Compound, Symmetry, System, Theory, Remark, Result
SiO2/Si(001) (model 4), -, O atom (bonded to 2 Si at 1.61 to 1.63 Å with an angle of 139°; 6.5 Å into the amorphous SiO2 from the interface) in a stack, HSE06 ΔSCF, atoms' shifts narrowly missed their lab check; one small model of the interface, O 1s binding energy shift relative to the average inside the amorphous SiO2 0.04 eV
vacant O site in amorphous InGaZnO4 (3 K/ps quench), -, "sample mean, EF at the conduction-band edge, referenced to ½O2", DD-PBE0, a learned potential made the glass; not checked against measurements, E_f at the most stable site (q = +2) 2.98 eV; E_f at the most stable site (q = 0) 2.66 eV
amorphous In-Ga-Zn oxide (In:Ga:Zn = 1:1:4), -, "O atom (bonded to 1 In, 1 Ga and 1 Zn; to 1 In, 1 Ga and 2 Zn without the defect; 1.99 Å from the defect) at interstitial H (charge -1; as a hydroxyl; nearest metals Zn at 2.5 Å, In at 2.5 Å, Zn at 2.6 Å, Zn at 2.6 Å and In at 2.7 Å)", HSE06 on r2SCAN geometries, "such values missed their lab check; a learned potential made the glass; it may ionize in a larger cell; metals trap two of the electrons, and in HSE06 such forms are almost never as stable as charge +1; includes a lasting rearrangement of the glass", ¹⁷O QCC (C_Q) 4.38 MHz
Si DB with Si_2O backbonding near the interface of HfO2/SiO2/Si(001), -, "0.5 Å into the Si from interface 4, the lower (001) face of Si against SiO2, total charge 0, reaction: Si• + H2 → Si-H + H", r2SCAN+rVV10 + transition-state theory with a kT/h prefactor, "one path at one site in one model; the released atom ends up bonded, not free; the same calculation in HSE06 missed its lab check", "log10(k_forward [s⁻¹]), ZPE included, at 125 °C 1.9; log10(k_forward [s⁻¹]), ZPE included, at 400 °C 6.6"
amorphous SiO2 with 4.1 OH/nm², -, "reaction O-H* + Hf(OiPr)4 → O-Hf(OiPr)3* + iPrOH (Hf(OiPr)4 = tetraisopropoxohafnium) at a full inhibitor layer of acetic acid (bound by AcOH + OH* → C2H3O2* + H2O; 3.4 per nm²), less one molecule per cell,, A = 1.45 nm² per cell", rev-vdW-DF2//r2SCAN+rVV10, not checked against measurements; an unconfirmed saddle; one patch of a glass that a learned potential made; the slab has a lower form, "saddle-point energy relative to the isolated reactants -0.84 eV; activation barrier relative to the adsorbed state 0.60 eV; TS energy on the inhibited surface relative to that on the uninhibited surface, each at its best site 0.33 eV"
free-standing (011) slab of polar orthorhombic (Pca21) ZrO2 with 8 cation layers, -, "top and bottom surfaces each with 1 adsorbed HCl per 38 Å² cell, polar direction c", r2SCAN+rVV10, the same calculation in HSE06 missed its lab check; it may have no barrier to the lower form; sensitive to the arrangement of H; only metastable; the k-mesh can miss a band edge, IE from the bulk valence band edge (P⁺ face) 7.35 eV; bulk-referenced ionization potential of the negatively polarized surface 9.18 eV
AlOs, "Pm-3m, No. 221", -, r2SCAN meta-GGA, not checked against measurements, "square of the Drude plasma energy, (ħω_p)² 74.0 eV²"
In-Ga-O in the amorphous phase (In:Ga at. ratio 1:5), -, "Ga atom (neighbours O at 1.83, 1.83 and 1.85 Å; nearest metal Ga at 2.84 Å; 1.91 Å from the defect) with the most spin in its sphere at an O vacancy (charge +1; the missing O was bonded to 4 Ga; nearest metals Ga at 1.9 Å, Ga at 2.2 Å, Ga at 2.3 Å, Ga at 2.4 Å and Ga at 3.5 Å)", HSE06 on r2SCAN geometries, a learned potential made the glass; it may ionize in a larger cell; this form is never the stable one in HSE06, s-projected atomic spin population (PAW sphere) 0.102 electrons; α minus β p-electron population in the atom's PAW sphere 0.094 electrons; d component of the site-projected spin magnetisation (PAW sphere) 0.013 electrons
amorphous oxide with a metal composition of In:Ga:Zn = 4:2:3, -, "O atom (of a hydroxyl; neighbours In at 2.08 Å (which has 6 O), In at 2.20 Å (5 O); H at 0.971 Å; 0.97 Å from the defect) at interstitial H (charge +1; as a hydroxyl; nearest metals Ga at 2.4 Å, Zn at 2.5 Å, In at 2.5 Å, Zn at 2.7 Å and In at 2.7 Å), broadening width 1 eV, energies corrected to reproduce the experimental peak in ZnO", r2SCAN with a full core hole, such values missed their lab check; a learned potential made the glass, O K-edge absorption threshold (taken at a cross-section of 0.25 Mb) 533.09 eV; O K-edge XAS centroid (528–548 eV) 539.29 eV; O K-edge XANES peak energy (peak 1 of 2) 535.0 eV; energy of the 2nd of 2 peaks in the O K-edge XANES 537.9 eV
an O vacancy near the interface of monoclinic HfO2(001) on amorphous SiO2, -, "0.5 Å into the monoclinic HfO2 from interface 2, at a site bonded to 2 Hf + 1 Si", HSE06 hybrid DFT, one site in one model, net spin magnetic moment in charge state 0 0.00 Bohr magnetons; smallest Si-Hf spacing across the vacancy for defect charge 0 2.79 Å
Ti at the Σ11 (332)[1-10] symmetric tilt grain boundary in bcc Mo, -, "substituting for Mo 1.9 Å from the boundary plane, one solute atom per 0.93 nm²", r2SCAN meta-GGA, this method missed its lab check, "dopant or impurity segregation energy, bulk Mo substitutional site as zero (negative if trapped) 0.39 eV"
zinc-blende InP, -, Gd_In, DD-RSH-CAM, -, only thermodynamically stable charge state 0.00 e
amorphous Al2O3 with 7.2 F/nm², -, "reaction Al* + 3 F* + SiBr4(g) → Al vacancy + AlF2Br(g) + SiFBr3(g) at a top Al atom (originally bonded to 2 O and 2 F), surface area of 1.11 nm² per cell", r2SCAN+rVV10, "this method missed its lab check on which materials etch; one patch of a glass that a learned potential made; the surface is metastable, as it has a lower form", net reaction energy per atom removed 2.99 eV
non-crystalline Si3N4 with 4.3 surface NH2 and 4.3 surface NH per square nanometer, -, "reaction N-H* + MoO2Br2 → N-MoO2Br* + HBr at a full inhibitor layer of acetylacetone (enol) (bound by Hacac + NH2* → C5H7O2* + NH3; 3.4 per nm²), A = 1.16 nm² per cell", r2SCAN+rVV10, not checked against measurements; a higher saddle may lie on the way; an unconfirmed saddle; its edge-sharing tetrahedra may be unusually reactive; one patch of a glass that a learned potential made; the slab has a lower form, "saddle-point energy relative to the isolated reactants 1.43 eV; activation barrier relative to the adsorbed state 2.43 eV; TS energy on the inhibited surface relative to that on the uninhibited surface, each at its best site 2.24 eV"
bare ruthenium(0001), -, "reaction HfCl4 → HfCl3* + Cl* at a full inhibitor layer of methanethiol (bound by MeSH → CH3S* + ½ H2; 6.3 per nm²), less one molecule per cell,, in-plane cell area 1.57 nm², pressure of the gas 10 Pa", transition-state theory on optB88-vdW//r2SCAN+rVV10, "not checked against measurements; an unconfirmed saddle; the inhibitors move aside, over an unknown barrier; the product can fall back, so it assumes a further step that takes 1 s; with estimated vibrations", "common logarithm of the net per-site reaction rate in s⁻¹ at 150 °C, competition from other reactions ignored -2.0; common logarithm of the net per-site reaction rate in s⁻¹ at 250 °C, competition from other reactions ignored -1.6; common logarithm of the net per-site reaction rate in s⁻¹ at 350 °C, competition from other reactions ignored -2.6"
diamond (C), -, "Fe_C, neutral charge state, defect density 1×10²⁰ cm⁻³", HSE06 (partly with r2SCAN force constants) + T-matrix and Boltzmann transport, "the same calculation in r2SCAN missed its lab check; from a small supercell, whose images affect the defect strongly", "average phonon-defect relaxation rate 1/τ at 4 THz, force-constant change only 0.14 ns⁻¹; average phonon-defect relaxation rate 1/τ at 6 THz, force-constant change only 0.75 ns⁻¹; average phonon-defect relaxation rate 1/τ at 8 THz, force-constant change only 2.5 ns⁻¹; average phonon-defect relaxation rate 1/τ at 12 THz, force-constant change only 20 ns⁻¹; average phonon-defect relaxation rate 1/τ at 16 THz, force-constant change only 180 ns⁻¹; average phonon-defect relaxation rate 1/τ at 24 THz, force-constant change only 95 ns⁻¹"
SiC, F-43m, "Sb on Si's site at the intrinsic stacking fault on (111), charge +1, relative to its site in the bulk on the polar fault's lower-energy side", HSE06 on r2SCAN geometries (VASP), not checked against measurements; uncertain by about 0.01 eV from the potential step across the fault, "segregation energy in a hexagonally stacked layer 0.3 Å from the fault centre towards the cation face 0.103 eV; relative energy of the site in a hexagonally stacked layer 2.2 Å from the fault centre towards the anion-terminated face 0.207 eV; site energy ΔE in a cubic stacking environment, 2.8 Å from the centre of the planar defect towards the cation-terminated face 0.024 eV"
otherwise H-covered Si(110), -, "reaction SiHCl3(g) → SiCl3* + H* (dissociative adsorption) at two bonded surface atoms (bare Si and bare Si), 1.25 nm² cell", transition-state theory on HSE06-D3(BJ)//r2SCAN+rVV10, r2SCAN+rVV10 missed its lab check on barriers, "log10 of the surface reaction rate constant in s⁻¹, starting from the adsorbed state, at 800 °C 9.1; log10 of the surface reaction rate constant in s⁻¹, starting from the adsorbed state, at 1000 °C 9.5"
"Cu2O(100) surface bearing 5.6 bridging OH groups per nm², representing the native oxide of copper", -, "reaction OH* + Hacac → acac* + H2O (Hacac = acetylacetone (enol)), in-plane cell area 1.43 nm², pressure of the gas 10 Pa", transition-state theory on r2SCAN+rVV10, this method missed its lab check on sticking probabilities, "Arrhenius activation energy at 250 °C, relative to the adsorbed state 0.66 eV; log10 A (s⁻¹), reaction from the adsorbed state, 250 °C 13.1; log10(k/s⁻¹) from the adsorbed state at 250 °C 6.7; log10 kr (reverse reaction, kr in s⁻¹) at 250 °C 10.0; log10 of the reaction probability per surface collision at 250 °C -3.4"
rutile SnO2, "P4_2/mnm, No. 136", "Mg_Sn, charge +1, spin 3/2, about Cs symmetry, nucleus: Sn with 6 O at 2.02 to 2.08 Å, 4.26 Å from the atom with the most spin, mean of 2 alike", HSE06 hybrid DFT, "a lower, rearranged state exists; the ground state is unsure; the isotropic part lacks core polarization", A(¹¹⁹Sn) principal value (smallest in magnitude) 7.27 MHz; intermediate-magnitude principal value of the ¹¹⁹Sn hyperfine tensor 7.59 MHz; principal ¹¹⁹Sn hyperfine coupling constant of largest magnitude 7.87 MHz
"fluorine incorporated in place of oxygen in an amorphous oxide of In, Ga and Zn in the atomic ratio 3:1:1", -, "fluoride-type F with three In nearest neighbors (2.12, 2.18, 2.24 Å), defect in the +1 state", r2SCAN meta-GGA, a learned potential made the glass, highest harmonic frequency from a partial Hessian of the defect atoms only 442 cm-1; atoms-in-molecules (AIM) charge on that fluorine atom -0.80 e
NO adsorbed on Al-terminated θ-CuAl2(001), -, -, rev-vdW-DF2, "this method missed its lab check on binding energies; some starts fell apart, so it may be short-lived", harmonic Gibbs free energy of adsorption at 10 Pa and 200 °C -2.10 eV; harmonic Gibbs free energy of adsorption at 10 Pa and 300 °C -1.84 eV; harmonic Gibbs free energy of adsorption at 10 Pa and 400 °C -1.59 eV
monoclinic Ga2O3, -, "(V_O + H_i) complex, 4-fold Ga-coordinated O site, mean distance 2.01 Å, total magnetic moment 0 μB for q = +3 and 1 μB for q = +2, metastable configuration for q = +2", HISS, one charge is never the lowest (negative U); the pair isn't bound at some charges; the host also self-traps holes; such values missed their lab check, "spectral width of the emission at T = 0 K (h⁺ capture, initial q = +2) 0.47 eV"
gas-phase dissociation TaF4(SMe)⁺ → TaF3(SMe)⁺ + F, -, -, ωB97M-V//ωB97X-D3(BJ), not checked against measurements, energy of dissociation at 0 K 3.64 eV